Formula & System & Theory & Remark & Result \\
\hline
amorphous HfO2 with 6.7×10¹⁴ OH/cm² & reaction Si3H8 → SiH2(SiH3)* + SiH3*, surface cell area 1.19 nm², p = 10 Pa & transition-state theory on HSE06-D3(BJ)//r²SCAN+rVV10 & r2SCAN+rVV10 missed its lab check on sticking probabilities; a higher saddle may lie on the way; a lower path may exist; one patch of a glass that a learned potential made; other bonds change too; the product can fall back, so it assumes a further step that takes 1 s; with estimated vibrations & log10 of net reaction events per site per second at 150 °C, disregarding competing reactions -5.5; log10 of net reaction events per site per second at 250 °C, disregarding competing reactions -7.3; log10 of net reaction events per site per second at 350 °C, disregarding competing reactions -8.6; log10 of net reaction events per site per second at 450 °C, disregarding competing reactions -9.4 \\
TiN (100), bare & reaction [C2H6N]* + Ru(acac)2(CO)2 → [C2H6N]Ru(acac)2(CO)* + CO (Ru(acac)2(CO)2 = bis(acetylacetonato)dicarbonylruthenium) at a full inhibitor layer of bis(dimethylamino)dimethylsilane (bound by SiMe2(NMe2)2 → SiC4H12N* + C2H6N*; 1.1 per nm²), surface cell area 1.78 nm², p = 10 Pa & transition-state theory on r²SCAN+rVV10 & not checked against measurements; a structure isn't fully relaxed; from a constrained structure, not a true saddle; the true top may be higher; with estimated vibrations & Arrhenius activation energy at 250 °C, relative to the adsorbed state 2.38 eV; log10(ν / s⁻¹) of the reaction out of the adsorbed state at 250 °C 13.1; log10 of the forward rate constant from the adsorbed state (s⁻¹) at 250 °C -9.8; base-10 logarithm of the reactive sticking coefficient, 250 °C -20.6 \\
clean (110) surface of tungsten & reaction Hf(NMe2)4 → C8H23HfN4* + H* (by C-H scission; Hf(NMe2)4 = tetrakis(dimethylamido)hafnium) at a full inhibitor layer of pinacolborane (bound by HBpin → BC6H12O2* + ½ H2; 2.7 per nm²), less one molecule per cell,, surface cell area 1.48 nm², p = 10 Pa & transition-state theory on rev-vdW-DF2//r²SCAN+rVV10 & not checked against measurements; with estimated vibrations & Arrhenius activation energy at 250 °C, relative to the adsorbed state 0.53 eV; log10 of the forward rate constant from the adsorbed state (s⁻¹) at 250 °C 3.4; base-10 logarithm of the reactive sticking coefficient, 250 °C -7.1 \\
clean (0001) surface of ruthenium & reaction Co(CO)3(NO) → Co(CO)3* + NO*, surface cell area 1.01 nm², p = 10 Pa & transition-state theory on r²SCAN+rVV10 & this method missed its lab check on sticking probabilities; the saddle may be that of another motion & log10(ν / s⁻¹) of the reaction out of the adsorbed state at 250 °C 13.1; log10 of the forward rate constant from the adsorbed state (s⁻¹) at 250 °C 8.9 \\
amorphous SiO2 with 4.1×10¹⁴ OH/cm² & reaction [C8H18O3P]* + Ru(tmm)(CO)3 → [C8H18O3P]Ru(tmm)(CO)2* + CO (Ru(tmm)(CO)3 = tricarbonyl(trimethylenemethane)ruthenium) at a full inhibitor layer of octylphosphonic acid (bound by OctPO3H2 + OH* → PC8H18O3* + H2O; 4.1 per nm²), less one molecule per cell,, surface cell area 1.45 nm², p = 10 Pa & transition-state theory on HSE06-D3(BJ)//r²SCAN+rVV10 & not checked against measurements; an unconfirmed saddle; one patch of a glass that a learned potential made; the reference layer relaxed to a lower form; the slab has a lower form; with estimated vibrations & Arrhenius activation energy at 250 °C, relative to the adsorbed state 2.22 eV; log10 of the forward rate constant from the adsorbed state (s⁻¹) at 250 °C -9.5; log10 of the backward rate constant (s⁻¹) at 250 °C 10.5; base-10 logarithm of the reactive sticking coefficient, 250 °C -22.9 \\